Simulation summary

1. RbK2Au3Sb2 (No. 166): r2SCAN+rVV10 volume 30.1 Å³ per atom
2. CdSbO2F (No. 129): r2SCAN volume 14.8 Å³ per atom